| Formula | Symmetry | Case | Method | Result |
|---|---|---|---|---|
| ordered CdSn₀.₅Si₀.₅P₂ | #82 | - | LDA | electron band mass 0.09 m₀ |
| Hf2ZrSnSe8 | P3m1 | +3.6% shear strain between [11-20] and [0001] | r2SCAN+D3(BJ) | strain energy 1.013 meV/atom; shear stress τ 0.350 GPa |